{"compound": "H2S adsorbed on clean tetragonal W2N(001) (β-Mo2N type)", "system": "coverage 0.68 per nm², reacted: split into S (on W) and 2 × H (on W), 2 S-H bonds opened", "method": "rev-vdW-DF2", "remark": "the same calculation in r2SCAN+rVV10 missed its lab check; the product may have another structure in this method; the clean slab may have lower forms; the surface is metastable, as it has a lower form; other products may be lower", "reactive adsorption energy from the gas (negative if exothermic) [eV]": -4.09}
{"compound": "W(CO)6 adsorbed on clean Ge(100)-(2×2), primitive cell, buckled dimers", "system": "coverage 0.78 per nm², reacted: split into WC5O5 (on Ge) and CO (on Ge), 1 W-C bond opened", "method": "rev-vdW-DF2//r²SCAN+rVV10", "remark": "the same calculation in r2SCAN+rVV10 missed its lab check; other products may be lower", "reactive adsorption energy from the gas (negative if exothermic) [eV]": -0.78}
{"compound": "Br2 adsorbed on bare RuAl(110)", "system": "coverage 1.00 per nm², reacted: split into 2 × Br (on Ru), 1 Br-Br bond opened", "method": "RPBE", "remark": "the same calculation in r2SCAN+rVV10 missed its lab check", "reactive adsorption energy from the gas (negative if exothermic) [eV]": -3.57}
{"compound": "O3 on the aminated (001) surface of monoclinic HfO2, carrying 3.8 bridging NH2 and 3.8 bridging OH groups per nm²", "system": "coverage 0.95 per nm², reacted: split into O2H (with H from the surface, on Hf) and NOH2 (with NH2 from the surface, unbound), 1 O-O bond opened", "method": "r²SCAN+rVV10", "remark": "not checked against measurements; the surface is metastable, as it has a lower form; other products may be lower", "reactive adsorption energy from the gas (negative if exothermic) [eV]": -1.35}
{"compound": "GaMe3 adsorbed on bare amorphous InGaZnO4", "system": "coverage 0.86 per nm², reacted: split into GaC2H6 (on O) and CH3 (on Ga), 1 Ga-C bond opened", "method": "rev-vdW-DF2//r²SCAN+rVV10", "remark": "not checked against measurements; one small patch, and a learned potential made the glass; other products may be lower", "reactive adsorption energy from the gas (negative if exothermic) [eV]": -2.34}
{"compound": "CF2 adsorbed on hydroxylated bixbyite Y2O3(111), with 3.1 bridging OH per nm²", "system": "coverage 0.52 per nm², reacted: split into CO (with O from the surface, on Y) and 2 × F (on Y), 2 C-F bonds opened", "method": "r²SCAN+rVV10", "remark": "not checked against measurements; other products may be lower", "reactive adsorption energy from the gas (negative if exothermic) [eV]": -5.27}
{"compound": "Si(nPr)Cl3 adsorbed on bare Mo(110)", "system": "coverage 0.89 per nm², reacted: split into SiC3H7 (on Mo) and 3 × Cl (on Mo), 3 Si-Cl bonds opened", "method": "vdW-DF2", "remark": "the same calculation in r2SCAN+rVV10 missed its lab check; other products may be lower", "reactive adsorption energy from the gas (negative if exothermic) [eV]": -4.22}
{"compound": "adsorption structure of HF on bare, non-hydroxylated β-Si3N4(10-10)", "system": "coverage 0.76 per nm², reacted: split into F (on Si) and H (on N), 1 F-H bond opened", "method": "rev-vdW-DF2//r²SCAN+rVV10", "remark": "not checked against measurements; other products may be lower", "reactive adsorption energy from the gas (negative if exothermic) [eV]": -4.45}
{"compound": "InMe3 adsorbed on bare CoSi2(111), ending in a Si-Co-Si trilayer", "system": "coverage 0.91 per nm², reacted: split into InCH3 (on Co and Si), CH3 (on Co and Si) and CH3 (on Si), 2 In-C bonds opened", "method": "r²SCAN+rVV10", "remark": "not checked against measurements; other products may be lower", "reactive adsorption energy from the gas (negative if exothermic) [eV]": -3.81}
{"compound": "GeCl4 on clean Ir(111)", "system": "coverage 0.98 per nm², reacted: split into GeCl3 (on Ir) and Cl (on Ir), 1 Ge-Cl bond opened", "method": "r²SCAN+rVV10", "remark": "this method missed its lab check; other products may be lower", "reactive adsorption energy from the gas (negative if exothermic) [eV]": -2.82}
{"compound": "OH on bare TiN(111) (Ti termination)", "system": "coverage 1.08 per nm², reacted: split into O (on Ti) and H (on Ti), 1 O-H bond opened", "method": "rev-vdW-DF2", "remark": "the same calculation in r2SCAN+rVV10 missed its lab check; other products may be lower", "reactive adsorption energy from the gas (negative if exothermic) [eV]": -7.62}
{"compound": "AlEt3 adsorbed on Si0.5Ge0.5(100)-(2×1), with one H on each dimer atom", "system": "coverage 0.82 per nm², reacted: split into AlC4H10 (on Ge) and C2H5 (on Si), 1 Al-C bond opened", "method": "ωB97M-V//r²SCAN+rVV10", "remark": "not checked against measurements; one random arrangement of the alloy; counts from the monomer, though the vapour can be largely dimers; other products may be lower", "reactive adsorption energy from the gas (negative if exothermic) [eV]": -1.09}
{"compound": "hexafluoroacetylacetone (enol) adsorbed on Si(100)-(2×1), with one H on each dimer atom", "system": "coverage 0.85 per nm², reacted: C5H3O2F6 (with H from the surface, on Si)", "method": "HSE06-D3//r²SCAN+rVV10", "remark": "not checked against measurements; other products may be lower", "reactive adsorption energy from the gas (negative if exothermic) [eV]": -1.74}
{"compound": "H2S adsorbed at the bare (10-10) facet of AlN", "system": "coverage 1.08 per nm², reacted: split into SH (on Al) and H (on N), 1 S-H bond opened", "method": "ωB97M-V//r²SCAN+rVV10", "remark": "not checked against measurements", "reactive adsorption energy from the gas (negative if exothermic) [eV]": -2.90}
{"compound": "NH3 adsorbed on hydroxylated α-Al2O3(0001), with 5.1 terminal OH and 5.1 bridging OH per nm²", "system": "coverage 0.73 per nm², reacted: NH4 (with H from the surface, unbound)", "method": "RPBE-D3//r²SCAN+rVV10", "remark": "not checked against measurements; other products may be lower", "reactive adsorption energy from the gas (negative if exothermic) [eV]": -1.72}
{"compound": "SiH3Cl adsorbed on bare Rh(111)", "system": "coverage 1.01 per nm², reacted: split into SiCl (on Rh) and 3 × H (on Rh), 3 Si-H bonds opened", "method": "RPBE", "remark": "the same calculation in r2SCAN+rVV10 missed its lab check", "reactive adsorption energy from the gas (negative if exothermic) [eV]": -2.91}
{"compound": "O3 adsorbed on a free monolayer of MoS2", "system": "coverage 0.72 per nm², reacted: split into O (on S) and O2 (unbound), 1 O-O bond opened", "method": "RPBE-D3//r²SCAN+rVV10", "remark": "not checked against measurements; other products may be lower", "reactive adsorption energy from the gas (negative if exothermic) [eV]": -2.07}
{"compound": "N2H4 adsorbed on bare θ-TaN(0001), ending in Ta", "system": "coverage 1.12 per nm², reacted: split into 2 × NH2 (on Ta), 1 N-N bond opened", "method": "r²SCAN+rVV10", "remark": "this method missed its lab check; the surface is metastable, as it has a lower form; other products may be lower", "reactive adsorption energy from the gas (negative if exothermic) [eV]": -6.16}
{"compound": "Hf(OiPr)4 adsorbed on amorphous SiO2 with 4.1 OH per nm²", "system": "coverage 0.34 per nm², reacted: split into HfC9H21O3 (on O) and C3H7O (on Si), 1 Hf-O bond opened", "method": "rev-vdW-DF2//r²SCAN+rVV10", "remark": "the same calculation in r2SCAN+rVV10 missed its lab check; one small patch, and a learned potential made the glass; counts from the monomer, though the vapour can be largely dimers; the surface is metastable, as it has a lower form; other products may be lower", "reactive adsorption energy from the gas (negative if exothermic) [eV]": -1.57}
{"compound": "ZrCl4 on hydroxylated β-Ga2O3(010) carrying 5.8 on-top and 5.8 bridging OH groups per square nanometre", "system": "coverage 0.73 per nm², reacted: split into ZrCl3 (on Ga and O) and Cl (on Ga), 1 Zr-Cl bond opened", "method": "r²SCAN+rVV10", "remark": "not checked against measurements; other products may be lower", "reactive adsorption energy from the gas (negative if exothermic) [eV]": -2.57}
{"compound": "XeF2 adsorbed at the bare (110) facet of InP", "system": "coverage 0.68 per nm², reacted: split into Xe (unbound), F (on P) and F (on In), 2 Xe-F bonds opened", "method": "r²SCAN+rVV10", "remark": "this method missed its lab check; other products may be lower", "reactive adsorption energy from the gas (negative if exothermic) [eV]": -5.10}
{"compound": "InMe3 adsorbed on Ru(0001), with a quarter layer of O in hcp hollows (2×2)", "system": "coverage 0.99 per nm², reacted: split into InCH3 (on Ru) and 2 × CH3 (on Ru), 2 In-C bonds opened", "method": "rev-vdW-DF2", "remark": "not checked against measurements; other products may be lower", "reactive adsorption energy from the gas (negative if exothermic) [eV]": -2.71}
{"compound": "ethyl alcohol adsorbed on an uncovered tantalum (110) surface", "system": "coverage 0.81 per nm², reacted: split into C2H5O (on Ta) and H (on Ta), 1 O-H bond opened", "method": "r²SCAN+rVV10", "remark": "this method missed its lab check; other products may be lower", "reactive adsorption energy from the gas (negative if exothermic) [eV]": -3.86}
{"compound": "SiMe3Cl adsorbed on fluorinated bixbyite In2O3(111), with 3.4 bridging F per nm²", "system": "coverage 0.56 per nm², reacted: split into SiC3H9F (with F from the surface, unbound) and Cl (on In), 1 Si-Cl bond opened", "method": "HSE06-D3//r²SCAN+rVV10", "remark": "not checked against measurements; other products may be lower", "reactive adsorption energy from the gas (negative if exothermic) [eV]": -2.11}
{"compound": "SiMeCl3 adsorbed on bare Cu(111)", "system": "coverage 1.14 per nm², reacted: split into SiCH3Cl2 (on Cu) and Cl (on Cu), 1 Si-Cl bond opened", "method": "vdW-DF2", "remark": "the same calculation in r2SCAN+rVV10 missed its lab check; other products may be lower", "reactive adsorption energy from the gas (negative if exothermic) [eV]": -0.37}
{"compound": "PhSH adsorbed on hydroxylated monoclinic ZrO2(-111), with 4.5 bridging OH per nm²", "system": "coverage 0.75 per nm², reacted: split into C6H5S (on Zr) and H (on O), 1 S-H bond opened", "method": "ωB97M-V//r²SCAN+rVV10", "remark": "not checked against measurements; other products may be lower", "reactive adsorption energy from the gas (negative if exothermic) [eV]": -1.58}
{"compound": "MeSO3H adsorbed on hydroxylated anatase TiO2(001), with 4.7 terminal OH per nm²", "system": "coverage 0.78 per nm², reacted: split into CH3SO3 (on Ti) and H (on O), 1 O-H bond opened", "method": "rev-vdW-DF2//r²SCAN+rVV10", "remark": "not checked against measurements; the real surface's reconstruction is left out; other products may be lower", "reactive adsorption energy from the gas (negative if exothermic) [eV]": -1.25}
{"compound": "AlEt3 adsorbed on bare NiSi(010), in the setting Pnma, whose b is the shortest axis", "system": "coverage 0.89 per nm², reacted: split into AlC4H10 (on Ni) and C2H5 (on Si), 1 Al-C bond opened", "method": "r²SCAN+rVV10", "remark": "not checked against measurements; the thin slab distorts; counts from the monomer, though the vapour can be largely dimers; the surface is metastable, as it has a lower form; other products may be lower", "reactive adsorption energy from the gas (negative if exothermic) [eV]": -2.98}